Calculated properties

GGA-PBEsol run on sodium at the Σ5 (310)[001] symmetric tilt grain boundary in bcc molybdenum, one impurity atom per 0.78 nm² (remark: the same calculation in r2SCAN missed its lab check) finished: segregation energy from a substitutional site in bulk Mo (negative if bound) (most stable site) = -0.58 eV
HSE run on an O vacancy with added NH near the interface of monoclinic HfO2(001) on amorphous SiO2, 0.2 Å into the monoclinic HfO2 from interface 1 (remark: one site in one model; a metastable level; this method missed its lab check) finished: transition level above valence band of monoclinic HfO2 (+1/0) = 0.77 eV
ωB97M-V//ωB97X-D3(BJ) run on oxidative addition reaction IrCl3 + SiH2Cl2 → Ir(SiH2Cl)Cl4 in the gas phase (remark: this method missed its lab check on transition metals' reaction enthalpies; a species has a lower, rearranged form; strong spin-orbit coupling is left out; an atom bridges the metal and another atom in the product) finished: reaction enthalpy at 298 K = -7.5 kJ/mol, Gibbs energy of reaction at 100 °C and 1 bar = 58.3 kJ/mol, Gibbs energy of reaction at 200 °C and 1 bar = 76.5 kJ/mol, Gibbs energy of reaction at 300 °C and 1 bar = 94.6 kJ/mol, Gibbs energy of reaction at 400 °C and 1 bar = 112.5 kJ/mol
optB88-vdW//rev-vdW-DF2 run on the reaction Hf(HN(CH3)2)(N(CH3)2)3N* → Hf(N(CH3)2)3N* + HN(CH3)2* on Hf/N-terminated HfN(100) (remark: this method puts whole depositions too far uphill) finished: reaction energy (each species adsorbed separately) = -0.34 eV
HSE06 ΔSCF on r2SCAN+rVV10 geometries run on bare β-Si3N4 (0001) surface, C atom (bonded to 3 H and C; 3.3 Å above the adsorbate-free surface's top heavy atom; one of 5 alike) of intact adsorbed SiH2(NHtBu)2, adsorbed at an areal density of 0.67/nm² (remark: not checked against measurements; the surface is metastable, as it has a lower form; partly dissociated, with a bond stretched by over 18%; at best metastable, as a reacted form is lower) finished: core-level C 1s binding-energy shift (relative to C bonded to 3 H and C in gaseous SiH2(NHtBu)2) = 0.39 eV
HSE06 ΔSCF run on HfO2 layer on the (001) surface of germanium, O atom (bonded to 1 P at 1.69 Å, 1 Ge at 1.93 Å and 1 Hf at 2.30 Å; bonded to the added P; 0.1 Å into the amorphous HfO2 from the interface) at a Ge dangling bond (backed by two Ge and one O) with P in place of the Ge (charge 0; 0.3 Å into the Ge from the interface) in a stack (remark: atoms' shifts narrowly missed their lab check; one small model of the interface; includes a wider rearrangement of the stack) finished: core-level O 1s binding-energy shift (relative to the same atom without the defect) = 0.58 eV
HISS run on near-interface O vacancy complexed with 2 H atoms for HfO2/SiO2 on Si0.75Ge0.25(001) strained to Si, within the amorphous SiO2 network, 1.3 Å beyond interface 1, where the upper (001) surface of Si0.75Ge0.25 joins it (remark: one site in one model; the passivant doesn't stay bonded at the defect; its depth differs with its charge; not checked against measurements) finished: binding energy (positive if bound) relative to 2 free H atoms (charge +1 before and after) = 3.71 eV
HISS run on extra oxygen atom in an interstitial position near the boundary between Al2O3 (amorphous) and MoS2 (monolayer), a-Al2O3, 2.1 Å from interface 1, neighbours 1 Al + 1 O at q = +2, 2 Al + 1 H at q = -2 (remark: one site in one model; the defect moves or rebonds away from this site; the same calculation in HSE06 missed its lab check) finished: effective correlation energy U (charge -1) = -1.35 eV